WSi2, step along [1-11] on the (110) surface, C11b structure, unreconstructed, one layer high, from the vicinal (3 2 -1) surface with terraces 9.8 Å wide, lowest-energy edge termination in PBEsol at midway chemical potentials, whose least coordinated atom is Si with 5 neighbours, stoichiometric, for the Si atom with 5 neighbours within 3.13 Å
functional: PBEsol
outward displacement from the bulk site (normal to the vicinal surface): -0.02 Å
mean change in its bond lengths from the bulk: -2.2 %

molybdenum (Mo) (Im-3m), step along [01-1] (that of faces tilted towards (111)) on the (211) surface, stepped (855) face without reconstruction, monolayer steps, 11.7 Å terrace width, mean of the 12-coordinate Mo atoms counting bonds up to 3.25 Å
functional: PBEsol
outward displacement from the bulk site (normal to the vicinal surface): 0.02 Å
mean change in its bond lengths from the bulk: -1.1 %
centre of its occupied d states (relative to the Fermi level): -2.63 eV

nickel disilicide (NiSi2), B step (close-packed, with a triangular microfacet) on the (111) surface, fluorite structure, unreconstructed, terrace ending in a whole Si-Ni-Si layer, one layer high, from the vicinal (553) surface with terraces 14.3 Å wide, third lowest-energy edge termination in PBEsol at midway chemical potentials, whose least coordinated atom is Si with 4 neighbours, with 1 more Si atom per period than the crystal and its terraces would have, for the Si atom with 4 neighbours within 2.80 Å
functional: PBEsol
outward displacement from the bulk site (normal to the vicinal surface): -0.03 Å
mean change in its bond lengths from the bulk: -4.3 %

titanium mononitride (TiN) (Fm-3m), B step (close-packed, with a triangular microfacet) on the N-ended (111) surface, 1 ML step without reconstruction, from vicinal (221) (w_terrace = 8.6 Å), 2nd most stable step-edge termination at mid-range μ in PBEsol, CN_min = 2 (N), ΔN_N = +0.33 per period referenced to bulk and terraces, at the 4-coordinate N site, neighbour cutoff 2.53 Å
functional: PBEsol
outward displacement from the bulk site (normal to the vicinal surface): -0.19 Å
mean change in its bond lengths from the bulk: -4.7 %

NiAl (Pm-3m), step along [011] on the Al-ended (100) surface, unreconstructed, one layer high, from the vicinal (5 -1 1) surface with terraces 10.1 Å wide, lowest-energy edge termination in PBEsol at midway chemical potentials, whose least coordinated atom is Al with 7 neighbours, with 1 fewer Al atom per period than the crystal and its terraces would have, for the Al atom with 12 neighbours within 2.98 Å
functional: PBEsol
outward displacement from the bulk site (normal to the vicinal surface): 0.10 Å
mean change in its bond lengths from the bulk: 0.1 %

ruthenium aluminide (RuAl) (Pm-3m), step along [010] on the Al-ended (100) surface, vicinal (501), terrace width = 14.9 Å, step height = 1 layer, unreconstructed, minimum-energy edge termination (PBEsol, midpoint μ), CN_min = 6 (Al), Al excess vs bulk + terraces = 0.5 atoms/period, site: Al with CN = 6, r_cut = 3.09 Å
functional: PBEsol
outward displacement from the bulk site (normal to the vicinal surface): -0.17 Å
mean change in its bond lengths from the bulk: -1.9 %

cobalt disilicide (CoSi2), A step (close-packed, with a square microfacet) on the (111) surface, CaF2-type, unreconstructed vicinal (223), 15.2 Å wide terraces terminated by a complete Si-Co-Si trilayer, monolayer-high step, lowest-energy edge (PBEsol, midpoint of the chemical potential range), 1 extra Si per period beyond the bulk and terrace composition, least coordinated atom Si (CN = 5), at the Si site with CN = 5 within 2.76 Å
functional: PBEsol
outward displacement from the bulk site (normal to the vicinal surface): -0.20 Å
mean change in its bond lengths from the bulk: -3.5 %

copper (Cu) (Fm-3m), kink in the A step (close-packed, with a square microfacet) on the (111) surface, vicinal model: unreconstructed (659), interkink distance = 8.8 Å, terrace width = 8.3 Å, Cu site average for coordination 7 within 3.03 Å
functional: PBEsol
outward displacement from the bulk site (normal to the vicinal surface): -0.13 Å
mean change in its bond lengths from the bulk: -2.0 %
centre of its occupied d states (relative to the Fermi level): -2.42 eV

table salt (NaCl) (Fm-3m), (111) face, outermost Cl atom on the Cl-terminated side of a relaxed Na/Cl-terminated slab, 16.2 Å thick, 1×1 surface cell, interlayer spacing 1.62 Å at the cut
functional: r2SCAN
remark: may depend on the slab's thickness
outward displacement from the bulk site: 0.06 Å
lateral displacement from the bulk site: 0.00 Å
Bader charge: -0.54 e
shortest Cl-Na distance: 2.69 Å
atomic magnetic moment: 0.19 μB

molybdenum disilicide (MoSi2) (I4/mmm), (103) face, C11b phase, slab thickness 16.2 Å, relaxed with 1×1 periodicity, interlayer distance at the cut 2.00 Å, Mo and Si exposed on each side, for Si lying 0.09 Å beneath the highest surface atom
functional: r2SCAN
remark: r2SCAN probably overstates the clean faces' magnetism
outward displacement from the bulk site: -0.08 Å
lateral displacement from the bulk site: 0.09 Å
Bader charge: -0.06 e
shortest Si-Mo distance: 2.525 Å

rhodium metal (Rh) (Fm-3m), B step (close-packed, with a triangular microfacet) on the (111) surface, unreconstructed monolayer-high step modeled by a (331) vicinal slab with 5.4 Å terraces, at the Rh site having 7 neighbors within a radius of 3.20 Å
functional: PBEsol
outward displacement from the bulk site (normal to the vicinal surface): -0.13 Å
mean change in its bond lengths from the bulk: -2.0 %
centre of its occupied d states (relative to the Fermi level): -2.34 eV